Crystal & Space group & System & Functional & Surface energy [J/m2] \\
\hline
Hf$_{3}$Ge & P4$_{2}$/n, #86 & (101) surface plane & r2SCAN & 2.02 \\
Nb$_{2}$Y$_{2}$O$_{7}$ & I4$_{1}$md, #109 & (100) surface plane & r2SCAN & 1.17 \\